Simulation summary

## MnCoF4 (Cmmm), (100) surface, 10.1 Å film
PET-OMat-S (machine-learned potential) results
remark: not the ground state
surface energy per unit area: 0.55 J/m2

## Ga2 Mg1 Sc2 (P4/mbm), (100) surface plane, thickness t = 7.2 Å
r²SCAN results
surface energy per unit area: 1.56 J/m2

## OsSe2 (Pnnm), (010) surface, 6.0 Å film
PW91 results
remark: doubtful: it includes the strain energy of another functional's geometry
surface energy per unit area: 1.10 J/m2

## C2 Nb1 Ti1 (R-3m), (11-20) surface plane, thickness t = 6.2 Å
MACE-MPA-0 (machine-learned potential) results
surface energy per unit area: 2.96 J/m2

## GeSiC (P3m1), (11-20) surface, 8.3 Å film
PBE results
surface energy per unit area: 0.74 J/m2

## beta-gallium sesquiselenide, (010) surface plane, thickness t = 11.7 Å
SevenNet-0 (machine-learned potential) results
surface energy per unit area: 0.22 J/m2

## Nb3 Ta1 (Fm-3m), (110) surface plane, thickness t = 9.4 Å
PBEsol results
remark: doubtful: it includes the strain energy of another functional's geometry
surface energy per unit area: 2.38 J/m2

## rock-salt ZrC (Fm-3m), (110) surface, 6.6 Å film
PBEsol results
surface energy per unit area: 3.41 J/m2
observed: ZrC (Fm-3m): mean surface energy = 0.9 J/m²

## Pt1 Sn4 (Ccce), (001) surface plane, thickness t = 9.8 Å
PBE results
surface energy per unit area: 0.59 J/m2

## Co2 Ge2 La1 (I4/mmm), (101) surface plane, thickness t = 3.8 Å
PBE results
surface energy per unit area: 1.34 J/m2

## rock-salt manganous oxide (Fm-3m), (001) surface plane, thickness t = 8.7 Å
SevenNet-0 (machine-learned potential) results
remark: not the ground state
surface energy per unit area: 0.54 J/m2

## rhombohedral elemental bismuth, (10-11) surface plane, thickness t = 18.9 Å
PET-OMat-S (machine-learned potential) results
surface energy per unit area: 0.30 J/m2
observed: Bi (phase not stated): mean surface energy = 0.55 J/m² (523 K)

## CaCN2 (R-3m), (11-20) surface, 5.6 Å film
PBE results
surface energy per unit area: 0.66 J/m2

## Al1 Ga1 In3 N2 Sb3 (Cm), (010) surface plane, thickness t = 8.0 Å
PBE results
surface energy per unit area: 0.19 J/m2

## rock-salt lutetium(III) nitride, (001) surface plane, thickness t = 11.8 Å
SevenNet-l3i5 (machine-learned potential) results
surface energy per unit area: 1.15 J/m2

## epsilon-iron monosilicide (P213), (001) surface plane, thickness t = 11.0 Å
PET-OMat-S (machine-learned potential) results
surface energy per unit area: 2.22 J/m2

## Mg1 Te5 Zn4 (R3m), (11-20) surface plane, thickness t = 6.5 Å
WC results
remark: doubtful: it includes the strain energy of another functional's geometry
surface energy per unit area: 0.38 J/m2

## Cd2 Te3 Zn1 (P3m1), (11-20) surface plane, thickness t = 9.1 Å
PBE results
surface energy per unit area: 0.18 J/m2

## As3 Ga1 In4 P2 (Imm2), (100) surface plane, thickness t = 8.5 Å
PBE results
surface energy per unit area: 0.50 J/m2

## wurtzite GaN (P63mc), (10-10) surface, 11.0 Å film
Stillinger-Weber (force field) results
surface energy per unit area: 2.09 J/m2

## S1 Se1 Sn2 (Pmn21), (100) surface plane, thickness t = 4.1 Å
PBE results
surface energy per unit area: 0.19 J/m2

## BN (F-43m), (110) surface, 9.0 Å film
PBEsol results
remark: doubtful: it includes the strain energy of another functional's geometry
surface energy per unit area: 3.13 J/m2

## C54-titanium disilicide, (100) surface plane, thickness t = 4.8 Å
PET-OMAD-S (machine-learned potential) results
surface energy per unit area: 2.21 J/m2

## layered hexagonal aluminium nitride, (10-10) surface plane, thickness t = 17.2 Å
PET-OMat-S+D3(BJ) (machine-learned potential) results
surface energy per unit area: 2.33 J/m2

## chalcopyrite copper aluminium ditelluride, (110) surface plane, thickness t = 4.2 Å
PBE results
remark: doubtful: it includes the strain energy of another functional's geometry
surface energy per unit area: 0.30 J/m2

## Al3PAs2 (P3m1), (11-20) surface, 9.9 Å film
PBE results
remark: doubtful: it includes the strain energy of another functional's geometry
surface energy per unit area: 0.78 J/m2

## Ag3 Zn1 (P63/mmc), (0001) surface plane, thickness t = 4.6 Å
r²SCAN results
surface energy per unit area: 0.83 J/m2

## C3 Ta2 Zr1 (Immm), (001) surface plane, thickness t = 14.5 Å
vdW-DF-cx results
remark: doubtful: it includes the strain energy of another functional's geometry
surface energy per unit area: 4.18 J/m2

## strontium hydride bromide (SrHBr) (P4/nmm), (100) surface plane, thickness t = 12.5 Å
PET-OMAD-S (machine-learned potential) results
surface energy per unit area: 0.49 J/m2

## N5 Sc4 Y1 (C2/m), (100) surface plane, thickness t = 9.4 Å
r²SCAN results
surface energy per unit area: 3.10 J/m2

## C2 Hf1 Zr1 (P4/nmm), (100) surface plane, thickness t = 4.9 Å
PET-OMAD-S (machine-learned potential) results
surface energy per unit area: 3.71 J/m2

## Ge1 Ni2 Si1 Ti2 (Pmn21), (100) surface plane, thickness t = 7.3 Å
SevenNet-l3i5 (machine-learned potential) results
surface energy per unit area: 1.90 J/m2